Computed values

vdW-DF3-opt1 predicts that tetragonal K₂Li₂SeTe in P4mm, no. 99 has an average volume per atom of 26.1 Å3/atom.